First-principles data

Within DFT (r2SCAN), Ca substituting for Hf (4-fold site) in Hf3Ge2 in P4/mbm (1 in 18) is found to have a density of states within about 0.4 eV of the Fermi level of 0.566 states/eV per atom. Within HISS, a neutral silver-on-copper antisite defect in tetragonal Cu2Ag in #139 (27-atom cell) is found to have a density of states within about 0.4 eV of the Fermi level of 0.205 states/eV per atom. A neutral yttrium-on-aluminum antisite defect in tetragonal AlZnY2 in #123 (32-atom cell) was studied in DFT-PBEsol, where its density of states within about 0.4 eV of the Fermi level equals 0.867 states/eV per atom. Within DFT (r2SCAN), a neutral titanium vacancy in tetragonal Pd3Ti in #139 (32-atom cell) is found to have a density of states within about 0.4 eV of the Fermi level of 0.689 states/eV per atom. Within r²SCAN+SOC, orthorhombic SnNb in #63 is found to have a density of states within about 0.4 eV of the Fermi level of 0.523 states/eV per atom. Phosphorus at the silicon position (site 5 of 7) in monoclinic Si7C in #6 (7.14% P) was studied in HISS, where its density of states within about 0.4 eV of the Fermi level equals 0.169 states/eV per atom. AgAu4Sn in C2/m was studied in mTASK, where its density of states within about 0.4 eV of the Fermi level equals 0.236 states/eV per atom. Within hybrid DFT (HSE06), a neutral oxygen interstitial defect in tetragonal Mo4Ta in #139 (25-atom cell) is found to have a density of states within about 0.4 eV of the Fermi level of 0.376 states/eV per atom. Within OFR2, lead at the niobium position in Cr3Si-type PtNb3 (4.17% Pb) is found to have a density of states within about 0.4 eV of the Fermi level of 0.970 states/eV per atom. Within hybrid DFT (HSE06), Br substituting for Te in Sc5SbTe4 in I4/m (1 in 12) is found to have a density of states within about 0.4 eV of the Fermi level of 0.555 states/eV per atom. Within DFT (r2SCAN), B2 AlPd is found to have a density of states within about 0.4 eV of the Fermi level of 0.301 states/eV per atom. Within DFT (r2SCAN), nickel at the platinum position in rhombohedral Pd3PtSr2 in #166 (1 in 4) is found to have a density of states within about 0.4 eV of the Fermi level of 0.447 states/eV per atom. A neutral Ta vacancy in HfTaSnS6 in P3m1 (36-atom cell) was studied in rVV10, where its density of states within about 0.4 eV of the Fermi level equals 0.221 states/eV per atom. cubic IrV7 in #229 was studied in hybrid DFT (HSE06), where its density of states within about 0.4 eV of the Fermi level equals 0.914 states/eV per atom. Within HISS, a neutral phosphorus vacancy (site 1 of 6) in monoclinic ordered Ta0.125Nb0.875As0.25P0.75 in #8 (32-atom cell) is found to have a density of states within about 0.4 eV of the Fermi level of 0.231 states/eV per atom. A neutral cobalt-on-antimony antisite defect in orthorhombic InNiCoSb in #51 (32-atom cell) was studied in r²SCAN+rVV10, where its density of states within about 0.4 eV of the Fermi level equals 0.582 states/eV per atom, its spin polarisation near the Fermi level equals -21.79 %, its net spin moment of the cell equals 11.91 μB and its largest spin moment on one atom equals 2.251 μB.